crystal	symmetry	functional	ΔHf [eV/atom]
Br₄Cd₃F₂	I4/mmm, #139	DFT (PBEsol)	-1.23